Computed values

r2SCAN+rVV10 with HSE06 band edges run on 2H-WSe2 [P63/mmc], Au on W's site (remark: spin-orbit coupling matters here, and is left out; less sure for a partly filled d or f shell; a charge may not be stable) finished: transition level above valence band (-1/-2) = 1.24 eV, transition level below conduction band (-1/-2) = 0.26 eV
dielectric-dependent range-separated hybrid r2SCAN run on Cu on Se's site in free-standing monolayer 2H-MoSe2 (remark: such values missed their lab check) finished: transition level above valence band (+1/0) = 0.81 eV, transition level below conduction band (+1/0) = 1.63 eV, transition level relative to the vacuum level (+1/0) = -5.18 eV, transition level above valence band (0/-1) = 1.67 eV, transition level below conduction band (0/-1) = 0.77 eV, transition level relative to the vacuum level (0/-1) = -4.32 eV
HSE06 run on cubic Y₂O₃, Al replacing Y (AlY), lowest formation energy configuration for each q (remark: not checked against measurements) finished: transition level above valence band (0/-1) = 5.33 eV, pressure coefficient of the transition level's height above the valence band (0/-1) = 21 meV/GPa, pressure coefficient of the transition level's depth below the conduction band (0/-1) = 8 meV/GPa
r2SCAN+rVV10 with HSE06 band edges + a hydrogenic model with r2SCAN's band mass run on zinc-blende GaSb [F-43m], Ge on Sb's site (remark: an unsure finite-size correction; spin-orbit coupling matters here, and is left out; this method missed its lab check) finished: transition level above valence band (0/-1) = 0.02 eV, transition level below conduction band (0/-1) = 0.86 eV [expt.: GaSb (F-43m): defect level above the valence band = 9.5 meV, or 0.0095 eV (for Ge, acceptor, Sb site)]
DD-RSH-CAM run on ZrO₂ [Pca2₁, no. 29], Mg interstitial (Mgᵢ) (remark: the carriers may be the host's own; a lower state may be missing; this method missed its lab check) finished: transition level above valence band (+2/0) = 5.40 eV, transition level below conduction band (+2/0) = 1.07 eV
HSE06 run on zinc-blende SiGe [F-43m], interstitial Zn, an ordered alloy, net spin 1 μB at charge +1 and 0 μB at charge 0 finished: transition level above valence band (+1/0) = 0.55 eV, transition level below conduction band (+1/0) = 0.55 eV
DD-RSH-CAM + a hydrogenic model with r2SCAN's band mass run on rhombohedral LaAlO3 [R-3c], Sn on Al's site (remark: r2SCAN misplaces the host's 4f levels; the host's gap may be too wide; this method missed its lab check) finished: transition level above valence band (+1/0) = 6.37 eV, transition level below conduction band (+1/0) = 0.01 eV
dielectric-dependent range-separated hybrid r2SCAN run on Br_S defect in a free-standing GaS monolayer (remark: such values missed their lab check) finished: transition level above valence band (+1/0) = 2.70 eV, transition level below conduction band (+1/0) = 1.59 eV, transition level relative to the vacuum level (+1/0) = -4.63 eV, transition level above valence band (0/-1) = 3.03 eV, transition level below conduction band (0/-1) = 1.27 eV, transition level relative to the vacuum level (0/-1) = -4.31 eV
dielectric-dependent range-separated hybrid r2SCAN run on an adatom of Hf on free-standing monolayer 1T-PtSe2 (remark: depends on the cell's size; the same atoms are lower as another defect; such values missed their lab check) finished: transition level above valence band (0/-1) = 2.07 eV, transition level below conduction band (0/-1) = 0.41 eV, transition level relative to the vacuum level (0/-1) = -4.38 eV
HSE06 run on zinc-blende BP [F-43m], interstitial Mo (remark: a lower state may be missing; less sure for a partly filled d or f shell; this method missed its lab check) finished: transition level above valence band (+1/0) = 0.69 eV, transition level below conduction band (+1/0) = 1.27 eV
r2SCAN+rVV10 with HSE06 band edges + a hydrogenic model with r2SCAN's band mass run on α-SnO, In replacing Sn (InSn) (remark: an unsure finite-size correction; this method missed its lab check) finished: transition level above valence band (0/-1) = 0.11 eV, transition level below conduction band (0/-1) = 0.16 eV
r2SCAN+rVV10 run on F on Se's site in free-standing monolayer WSSe (Janus 2H) (remark: such values missed their lab check) finished: transition level above valence band (+1/0) = 0.86 eV, transition level below conduction band (+1/0) = 0.99 eV, transition level relative to the vacuum level (+1/0) = -4.81 eV, transition level above valence band (0/-1) = 1.86 eV, transition level below conduction band (0/-1) = -0.01 eV, transition level relative to the vacuum level (0/-1) = -3.81 eV
HSE06 run on As₂Se₃ [C2/m, no. 12], Ge replacing Se (GeSe), 4i site, CN = 3 (As), mean d = 2.64 Å (remark: a lower state may be missing; this method missed its lab check) finished: transition level above valence band (0/-2) = 0.60 eV, transition level below conduction band (0/-2) = 0.42 eV
r2SCAN+rVV10 on r2SCAN geometries run on Tl interstitial in a-SiO₂, averaged over the lowest-energy site in each cell (remark: not checked against measurements; a learned potential made the glass) finished: transition level above valence band (+1/0) = 5.06 eV
r2SCAN+rVV10 run on C adatom on a freestanding 2H-MoTe₂ monolayer (remark: the same atoms are lower as another defect; such values missed their lab check) finished: transition level above valence band (+2/+1) = -0.22 eV, transition level below conduction band (+2/+1) = 1.40 eV, transition level relative to the vacuum level (+2/+1) = -5.30 eV, transition level above valence band (+1/0) = 0.40 eV, transition level below conduction band (+1/0) = 0.77 eV, transition level relative to the vacuum level (+1/0) = -4.67 eV
r2SCAN with HSE06 band edges run on ferroelectric orthorhombic HfO₂, As interstitial (Asᵢ) (remark: a lower state may be missing; not converged with the cell's size; the host's gap may be too narrow) finished: transition level above valence band (+3/+1) = 3.10 eV, transition level below conduction band (+3/+1) = 2.99 eV